With HSE06//r²SCAN+rVV10, we obtain for the removal of one surface atom as GeF(g) on Ge(111) with top-site H termination (one H per top Ge atom) and 0.8 F per nm² substituted for H (A = 1.25 nm² per surface cell) (remark: not checked against measurements; an upper bound) an E_removal (easiest site found, any ligands from the surface) of 4.77 eV.